r2SCAN + a Boltzmann size-effect model gives Pd3Ca2Ge (space group R-3m, #166) (single-crystalline, specularity parameter p = 0, average over crystal orientations) (remark: not checked against measurements; its bulk resistivity comes from a calculation that missed its lab check) a film resistivity ρ at t = 5 nm, T = 295 K of 36.4 micro-ohm cm, a film resistivity ρ at t = 10 nm, T = 295 K of 26.0 micro-ohm cm, a film resistivity ρ at t = 20 nm, T = 295 K of 20.2 micro-ohm cm and a film resistivity ρ at t = 50 nm, T = 295 K of 16.6 micro-ohm cm. r2SCAN + a Boltzmann size-effect model gives InPtLi2 (space group F-43m, #216) (monocrystalline with (111) top facet, current flow along [10-1], zero surface specularity) (remark: not checked against measurements; its bulk resistivity comes from a calculation that missed its lab check) a film resistivity ρ at t = 5 nm, T = 295 K of 17.4 micro-ohm cm, a film resistivity ρ at t = 10 nm, T = 295 K of 13.2 micro-ohm cm and a film resistivity ρ at t = 20 nm, T = 295 K of 10.9 micro-ohm cm.